First-principles data

| Formula | Case | Theory | Remark | Result |
|---|---|---|---|---|
| m-hafnium oxide | Sn–Sn defect pair (Sn(Hf)–Sn(Hf)), charge +1, spin 1/2, about C1 symmetry, nucleus: Sn with 7 O at 2.03 to 2.36 Å, part of the defect, 2.17 Å from the atom with the most spin | hybrid DFT (HSE06) | - | net spin on the atom (in its Voronoi cell) -0.006 electrons; net s spin on the atom (in its PAW sphere) -0.003 electrons; net p spin on the atom (in its PAW sphere) -0.006 electrons; net d spin on the atom (in its PAW sphere) -0.002 electrons; net f spin on the atom (in its PAW sphere) 0.001 electrons |
| 4H-silicon carbide | Cd substitutional on Si (Cd(Si)), 4H polytype, charge 0, spin 1, on the hexagonal site of Si, about Cs symmetry, nucleus: Si with 4 C at 1.83 to 1.90 Å, 1.83 Å from the atom with the most spin, mean of 2 alike | PBEsol on HSE06 geometries | - | net spin on the atom (in its Voronoi cell) 0.005 electrons |
| c-boron nitride | vacancy–Si defect pair (V(N)–Si(B)), charge 0, spin 1, about C3v symmetry, nucleus: Si with 3 N at 1.85 Å and 3 B at 2.18 Å, part of the defect and with the most spin | PBEsol on HSE06 geometries | - | net spin on the atom (in its Voronoi cell) 0.361 electrons |
| anatase titanium dioxide | Bi substitutional on Ti (Bi(Ti)), charge 0, spin 1/2, about D2d symmetry, nucleus: Bi with 6 O at 2.11 to 2.18 Å, part of the defect and with the most spin | DD-PBE0 on HSE06 geometries | this charge is never the stable one | net spin on the atom (in its Voronoi cell) 0.212 electrons |